DFT results

r2SCAN meta-GGA predicts that a Co substitutional on Al (Co_Al) in Al3Zr (I4/mmm) (the 4c Al site, D023 structure) has a point-defect relaxation volume from a 200-site supercell calculation of -3.3 Å3, a nearest defect atom–Al distance of 2.71 Å, a Bader net charge of the cobalt atom forming the defect of -0.96 e and a local magnetic moment of the Co defect atom, positive when parallel to the cell's total moment of 1.71 Bohr magnetons.
r2SCAN meta-GGA gives F on O's site next to a vacancy of Sn in rutile SnO2 (P42/mnm) (in its lowest form at each charge) (remark: not checked against measurements) a relaxation volume in charge state -2 with the Fermi level at the valence band maximum of 6.9 Å3 and a charge-state -2 relaxation volume, Fermi level pinned to the conduction band edge of -10.3 Å3.
DFT (PBEsol) gives Li on Ru's site in B2 RuAl (Pm-3m) (remark: not checked against measurements) a V_rel of 1.4 Å3, a slope of the defect formation energy versus biaxial strain in the (001) plane (tensile positive) of -20 meV/% and a dE_f/dε (uniaxial stress ∥ [100], tensile ε > 0) of -7 meV/%.
DD-r2SCAN gives a Bi substitutional on Zn (Bi_Zn) in wurtzite OZn (P6_3mc) (in its lowest form at each charge) (remark: not checked against measurements) a relaxation volume in charge state +1 with the Fermi level at the valence band maximum of 14.5 Å3, a charge-state +1 relaxation volume, Fermi level pinned to the conduction band edge of 17.0 Å3, a slope of defect formation energy vs. (001) biaxial tensile strain, charge state +1, Fermi level at VBM of -158 meV/% and a dE_f/dε (uniaxial stress ∥ [100], tensile ε > 0, q = +1, E_F = E_VBM) of -43 meV/%.
r2SCAN meta-GGA predicts that the Ti interstitial (Ti_i) in C (Fd-3m) (in the lowest form on its migration path) (remark: this method missed its lab check) has a relaxation volume in charge state 0 of 20.8 Å3.
r2SCAN meta-GGA gives Mn on Ga's site in zinc-blende GaP (F-43m) (in its lowest form at each charge) (remark: not checked against measurements) a relaxation volume in charge state -1 with the Fermi level at the valence band maximum of 2.7 Å3, a charge-state -1 relaxation volume, Fermi level pinned to the conduction band edge of 5.7 Å3, a slope of defect formation energy vs. (001) biaxial tensile strain, charge state -1, Fermi level at VBM of -17 meV/% and a dE_f/dε (uniaxial stress ∥ [110], tensile ε > 0, q = -1, E_F = E_VBM) of -8 meV/%.
DD-r2SCAN predicts that F on O's site next to N on O's site in bixbyite In2O3 (Ia-3) (in its lowest form at each charge) (remark: not checked against measurements) has a relaxation volume in charge state 0 of 4.0 Å3, a minimum dE_f/dε over defect orientations for biaxial tensile strain in the (001) plane, charge state 0 of -55 meV/%, a maximum dE_f/dε over defect orientations for biaxial tensile strain in the (001) plane, charge state 0 of -38 meV/%, a lowest slope of formation energy vs. tensile strain among defect orientations, uniaxial stress along [110], charge 0 of -24 meV/% and a rate of change of the formation energy with uniaxial-stress tensile strain along [110], q = 0, highest value over orientations of -2 meV/%.
r2SCAN meta-GGA predicts that a Pd substitutional (Pd_Ti) in alpha-Ti (remark: the same calculation in PBEsol missed its lab check) has a V_rel of -4.2 Å3, a slope of the defect formation energy versus biaxial strain in the (001) plane (tensile positive) of 40 meV/% and a dE_f/dε (uniaxial stress ∥ [100], tensile ε > 0) of 13 meV/%.
r2SCAN meta-GGA predicts that Al on Si's site next to In on Si's site in diamond cubic Si (Fd-3m) (in its lowest form at each charge) has a relaxation volume in charge state 0 of 17.0 Å3, a strain derivative of the formation energy in charge state 0 under tensile biaxial strain in the (001) plane of -130 meV/%, a lowest slope of formation energy vs. tensile strain among defect orientations, uniaxial stress along [110], charge 0 of -113 meV/% and a rate of change of the formation energy with uniaxial-stress tensile strain along [110], q = 0, highest value over orientations of -9 meV/%.
r2SCAN meta-GGA gives substitutional H (H_Ru) in the off-centre configuration in RuSi (Pm-3m) a point-defect relaxation volume from a 216-site supercell calculation of -3.1 Å3, a nearest defect atom–Ru distance of 1.63 Å, a distance of the H defect atom from the centre of its site of 1.23 Å and a Bader net charge of the hydrogen atom forming the defect of -0.28 e.
r2SCAN meta-GGA gives interstitial Si in wurtzite AlN (P63mc) (in the lowest form on its migration path) (remark: a rival form or path lies close; not checked against measurements) a relaxation volume in charge state 0 of 22.6 Å3.
HSE06 hybrid DFT predicts that a Cr substitutional on Ga (Cr_Ga) in monoclinic Ga2O3 (in its lowest form at each charge) (remark: not checked against measurements) has a relaxation volume in charge state 0 of 0.1 Å3.
r2SCAN meta-GGA predicts that the Cu interstitial (Cu_i) in α-Al2O3 (in its lowest form at each charge) (remark: not checked against measurements) has a relaxation volume in charge state +2 with the Fermi level at the valence band maximum of 12.2 Å3 and a charge-state +2 relaxation volume, Fermi level pinned to the conduction band edge of 28.1 Å3.
HSE06 hybrid DFT predicts that an In substitutional on Si (In_Si) in 4H-CSi (in its lowest form at each charge) (remark: not checked against measurements) has a relaxation volume in charge state 0 of 10.2 Å3, a strain derivative of the formation energy in charge state 0 under tensile biaxial strain in the (001) plane of -238 meV/%, a lowest slope of formation energy vs. tensile strain among defect orientations, uniaxial stress along [100], charge 0 of -136 meV/% and a rate of change of the formation energy with uniaxial-stress tensile strain along [100], q = 0, highest value over orientations of -74 meV/%.
r2SCAN meta-GGA gives a Rh substitutional (Rh_Ag) in Ag (Fm-3m) a point-defect relaxation volume from a 216-site supercell calculation of -4.5 Å3, a nearest defect atom–Ag distance of 2.87 Å and a Bader net charge of the rhodium atom forming the defect of -0.24 e.
DD-r2SCAN predicts that an As–H defect pair (As_Ga–H_i) in zinc-blende AsGa (F-43m) (in its lowest form at each charge) has a relaxation volume in charge state -1 with the Fermi level at the valence band maximum of 14.4 Å3, a charge-state -1 relaxation volume, Fermi level pinned to the conduction band edge of -3.8 Å3, a slope of defect formation energy vs. (001) biaxial tensile strain, charge state -1, Fermi level at VBM of -77 meV/%, a minimum ∂E_form/∂ε over orientations, uniaxial tension along [110] with lateral relaxation, charge state -1, Fermi level at E_v of -42 meV/% and a maximum strain derivative of the defect formation energy over orientations, uniaxial tension along [110], charge state -1, Fermi level at the VBM of -34 meV/%.
r2SCAN (VASP) gives Ru-site Al at the (111) ISF in Ru (Fm-3m) a relaxation volume far from the fault of 1.1 Å3.
r2SCAN meta-GGA predicts that Cr on Cu's site in theta-CuAl2 (I4/mcm) (remark: not checked against measurements) has a V_rel of 4.9 Å3, a m_loc (solute) of 2.6 Bohr magnetons, a defect-induced magnetic moment change ΔM of 2.9 Bohr magnetons, a slope of the defect formation energy versus biaxial strain in the (001) plane (tensile positive) of -61 meV/% and a dE_f/dε (uniaxial stress ∥ [100], tensile ε > 0) of -19 meV/%.
HSE06 hybrid DFT gives a Sb substitutional on Ga (Sb_Ga) in GaInO4Zn (P2/m) (with its cations ordered, in its lowest form at each charge) (remark: not checked against measurements) a relaxation volume in charge state +2 with the Fermi level at the valence band maximum of 12.6 Å3, a charge-state +2 relaxation volume, Fermi level pinned to the conduction band edge of 20.0 Å3, a slope of defect formation energy vs. (001) biaxial tensile strain, charge state +2, Fermi level at VBM of 56 meV/% and a dE_f/dε (uniaxial stress ∥ [100], tensile ε > 0, q = +2, E_F = E_VBM) of -6 meV/%.
r2SCAN meta-GGA predicts that a Sn–vacancy defect pair (Sn_Ga–V_Ga) in hexagonal GaN (in the lowest form on its migration path) (remark: a rival form or path lies close; not checked against measurements) has a relaxation volume in charge state -2 with the Fermi level at the valence band maximum of 8.8 Å3 and a charge-state -2 relaxation volume, Fermi level pinned to the conduction band edge of -2.6 Å3.
HSE06 hybrid DFT gives a Li substitutional on In (Li_In) in zinc-blende InP (F-43m) (in its lowest form at each charge) a relaxation volume in charge state -1 with the Fermi level at the valence band maximum of -5.2 Å3, a charge-state -1 relaxation volume, Fermi level pinned to the conduction band edge of -19.4 Å3, a slope of defect formation energy vs. (001) biaxial tensile strain, charge state -1, Fermi level at VBM of 21 meV/%, a minimum ∂E_form/∂ε over orientations, uniaxial tension along [110] with lateral relaxation, charge state -1, Fermi level at E_v of -4 meV/% and a maximum strain derivative of the defect formation energy over orientations, uniaxial tension along [110], charge state -1, Fermi level at the VBM of 25 meV/%.
r2SCAN meta-GGA predicts that the P interstitial (P_i) in Cu (Fm-3m) (another low site, P next to 7 Cu, 1.56 Å from the nearest ideal Cu site) (remark: rough, from a coarse k-mesh) has a V_rel of 22.5 Å3.
r2SCAN meta-GGA gives vanadium (V, which isn't a vacancy) on Ni's site in B2 NiAl (Pm-3m) (remark: not checked against measurements) a V_rel of 6.6 Å3, a m_loc (solute) of 2.0 Bohr magnetons, a defect-induced magnetic moment change ΔM of 2.9 Bohr magnetons, a slope of the defect formation energy versus biaxial strain in the (001) plane (tensile positive) of -53 meV/% and a dE_f/dε (uniaxial stress ∥ [100], tensile ε > 0) of -16 meV/%.
r2SCAN meta-GGA gives a Ti-on-Si antisite (Ti_Si) in Si2Ti (Cmcm) (the 4c Si site whose nearest neighbor is Si at 2.38 Å) a point-defect relaxation volume from a 216-site supercell calculation of 6.7 Å3, a nearest defect atom–Si distance of 2.59 Å, a distance of the Ti defect atom from the centre of its site of 0.58 Å and a Bader net charge of the titanium atom forming the defect of 0.95 e.